Calculations on a neutral Nb vacancy (VNb) in ζ-niobium(V) oxide with r2SCAN yield a change in total cell magnetization due to one vacancy of 1 μ_B.
With PBEsol, we obtain for a neutral O vacancy in LaAuO3 (space group Pbcm) a change in total cell magnetization due to one vacancy of 0.00 μ_B.
With r²SCAN+rVV10, we obtain for a neutral Pb vacancy (VPb) in Pb4Bi2Te7 (space group R-3m) a change in total cell magnetization due to one vacancy of 0.00 μ_B.
With r2SCAN, we obtain for a neutral O vacancy (VO) in Bi4O7 (space group P-1) a change in total cell magnetization due to one vacancy of 0.00 μ_B.
With r²SCAN+rVV10, we obtain for a neutral Te vacancy (VTe) in La10Sb3Te3 (space group P-62m) a change in total cell magnetization due to one vacancy of 0.00 μ_B.
Calculations on a neutral La vacancy (VLa) in LaAuBi2 (space group P4/nmm) with r2SCAN yield a change in total cell magnetization due to one vacancy of 0.00 μ_B.
Calculations on a neutral Pd vacancy (VPd) in TiAl3-type TaPd3 with LDA yield a change in total cell magnetization due to one vacancy of 0.00 μ_B.
With r2SCAN, we obtain for a neutral Mg vacancy (VMg) in MgIrGe (space group Pnma) a change in total cell magnetization due to one vacancy of 0.00 μ_B.